crystal  space group  theory  remark  result
MoRhPt3  Cm  r2SCAN meta-GGA  -  nearest neighbours (Mo–Rh) 2.56 Å; nearest neighbours (Rh–Pt) 2.66 Å; nearest neighbours (Mo–Pt) 2.68 Å
GdOsB2  Pnma  r2SCAN meta-GGA  -  mean Bader charge (Gd) 1.53 e; mean Bader charge (Os) -0.49 e; mean Bader charge (B) -0.52 e
YVNi2Sn2  Pmn21  r2SCAN meta-GGA  -  nearest neighbours (V–Ni) 2.30 Å; nearest neighbours (Ni–Sn) 2.48 Å; nearest neighbours (Y–Ni) 2.72 Å
C9H8N3O5SV  P2_1/m  r2SCAN+rVV10  -  field gradient Vzz (V) 5.22 ×10²¹ V/m²; field gradient's asymmetry (V) 0.10; quadrupole coupling size (V) 6.56 MHz; highest NQR line (V) 1.40 MHz; field gradient Vzz (S) 15.7 ×10²¹ V/m²; field gradient's asymmetry (S) 0.37
CsRb3Cu2P2  Pm  r2SCAN+rVV10  -  electron mass (along b) 0.33 m_e; electron mass (at 2° from the normal to the bc plane) 0.50 m_e; electron mass (at 2° from c) 0.59 m_e
Pm2Br5  P2_1/m  r2SCAN+rVV10  -  volume 30.2 Å³ per atom
Hg2SBrCl  C2/m  r2SCAN+rVV10  -  computed least direct gap with spin-orbit coupling 2.11 eV
Y5Ag4In  P4/mmm  r2SCAN meta-GGA  -  electrons per atom (filled shells, In 5p) 2.4; band centre from the Fermi level (filled shells, In 5p) -2.07 eV
TlEuCl3  Cmcm  r2SCAN+rVV10  -  volume 29.6 Å³ per atom
Ca2SbO2Se2  C2/m  r2SCAN meta-GGA  -  field gradient Vzz (Ca) 3.17 ×10²¹ V/m²; field gradient's asymmetry (Ca) 0.97; quadrupole coupling size (Ca) 3.13 MHz; highest NQR line (Ca) 0.602 MHz; field gradient Vzz (Sb) -6.56 ×10²¹ V/m²; field gradient's asymmetry (Sb) 0.75
MoRh6Zn5  Cmmm  r2SCAN meta-GGA  -  plasma frequency 3.22 eV; rms Fermi velocity 3.98 ×10⁵ m/s; resistivity times mean free path 20.9 ×10⁻¹⁶ Ω m²; lowest plasma frequency 2.72 eV; highest plasma frequency 3.64 eV; resistivity times mean free path along best axis 17.9 ×10⁻¹⁶ Ω m²
Ti4Ru5Al  P4/mmm  r2SCAN meta-GGA  -  states at the Fermi level 0.22 per eV per atom
LaWO4F  C2/m  r2SCAN meta-GGA  -  mean Bader basin volume (La) 18.1 Å³; mean Bader basin volume (W) 11.9 Å³; mean Bader basin volume (O) 18.2 Å³; mean Bader basin volume (F) 17.7 Å³
Tl2UCl6  P2_1/c  r2SCAN+U  -  electrons per atom (filled shells, Tl 6s) 2.0; band centre from the valence band top (filled shells, Tl 6s) -3.55 eV; electrons per atom (filled shells, Tl 6p) 0.6; electrons per atom (filled shells, U 6d) 2.2; electrons per atom (filled shells, U 5f) 2.8; band centre from the valence band top (filled shells, U 5f) -0.79 eV
PbBiO2F  P3m1  r2SCAN+rVV10 shifted to the HSE06 gap  -  refractive index at long wavelengths 2.25; electronic permittivity 5.08; refractive index at 589 nm 2.34; birefringence at long wavelengths 0.019; birefringence at 589 nm 0.022; Abbe number 18
In3UBr7  P1  r2SCAN+U  -  mean Bader basin volume (In) 32.6 Å³; mean Bader basin volume (U) 20.6 Å³; mean Bader basin volume (Br) 38.2 Å³
SrYAg  I4mm  r2SCAN meta-GGA  metallic, and in good metals electrons carry most of the heat  bulk over shear modulus 1.83; longitudinal sound speed 3.51 km/s; transverse sound speed 1.98 km/s; mean sound speed 2.20 km/s; Debye temperature 206 K; minimum lattice thermal conductivity 0.41 W/(m K)
SrLa2Cu2O6  I4/mmm  r2SCAN shifted to the HSE06 gap  -  refractive index at 589 nm (across c) 2.61; refractive index at 589 nm (along c) 2.11
AgTiO(PO4)  C2/c  r2SCAN meta-GGA  -  mean electron effective mass 2.10 electron masses
V2FePd5  Pbam  r2SCAN meta-GGA  -  mean Bader basin volume (V) 10.3 Å³; mean Bader basin volume (Fe) 11.7 Å³; mean Bader basin volume (Pd) 16.5 Å³
Ba3InAlSi2  Imm2  r2SCAN meta-GGA  -  interband ε2 (0.5 eV) 7.6; interband ε2 (0.75 eV) 7.0; interband ε2 (1 eV) 11; interband ε2 (1.25 eV) 11; interband ε2 (1.5 eV) 11; interband ε2 (2 eV) 12
Mn2Pd8Sb  C2/m  r2SCAN meta-GGA  -  mean Bader basin volume (Mn) 11.1 Å³; mean Bader basin volume (Pd) 16.3 Å³; mean Bader basin volume (Sb) 16.9 Å³
YTaRh2Sb2  Pmn21  r2SCAN meta-GGA  -  volume 21.2 Å³ per atom
YGeS3  P2_1/c  r2SCAN meta-GGA  -  hole mass (at 26° from the normal to the bc plane) 0.66 m_e; hole mass (at 6° from [10−1]) 0.88 m_e; hole mass (along b) 3.7 m_e